Simulation summary

At the HSE06-D3//r2SCAN+rVV10 level, SiF2 on hydroxylated anatase TiO2(001) with 4.7 terminal OH per nm² (coverage 0.78 × 10¹⁴ cm⁻², molecular state) (remark: not checked against measurements; the program warned about an electronic state; the gap nearly closes, so it's sensitive to the cell and method; the real surface's reconstruction is left out; a bond of the surface opens) shows an adsorbate binding energy Eb (more negative = stronger binding) of -2.11 eV.
At the B2GP-PLYP-D3(BJ)//ωB97X-D3(BJ) level, the gas-phase ion-pair formation e⁻ + Si(nPr)(OMe)3 → Si(nPr)(OMe)2⁺ + OCH3⁻ + e⁻ (remark: not checked against measurements) shows a minimum energy thermochemically required for the reaction at 0 K of 9.43 eV.